DFT results

formula, functional, remark, result
reaction cyclo[CH(SiCl3)CHCHCHCH]* → cyclo[CH(SiCl2)CHCHCHCH]* + Cl* on Si-terminated TiSi(210) (axes b < c < a), harmonic transition-state theory on optB88-vdW//rev-vdW-DF2, the same calculation in rev-vdW-DF2 missed its lab check on barriers, log10 of the forward rate coefficient in s⁻¹ at 200 °C 4.2; log10 of the forward rate coefficient in s⁻¹ at 300 °C 5.4; log10 of the forward rate coefficient in s⁻¹ at 400 °C 6.3; base-10 logarithm of the per-site reverse rate constant in s⁻¹ at 300 °C and unit coverages -8.8; base-10 logarithm of the reactive sticking coefficient at 300 °C -2.6
formation of CH* and C* from CHC* on the Mo/N-terminated (001) facet of β-phase Mo2N, harmonic transition-state theory on optB88-vdW//rev-vdW-DF2, the same calculation in rev-vdW-DF2 missed its lab check on barriers; the saddle has no imaginary mode on a rigid slab; a much lower path may exist, log10 of the forward rate coefficient in s⁻¹ at 200 °C -5.3; log10 of the forward rate coefficient in s⁻¹ at 300 °C -2.2; log10 of the forward rate coefficient in s⁻¹ at 400 °C 0.0; base-10 logarithm of the per-site reverse rate constant in s⁻¹ at 300 °C and unit coverages -12.0